Simulation summary

YZrTiNi9 (R3m) (+1% biaxial strain in the (0001) plane) was studied in SevenNet-0 (machine-learned potential), where its average volume per atom equals 13.5 Å3/atom. Within HSE06, AgZn2GaTe4 (I-42m) is found to have a calculated bandgap of 1.64 eV.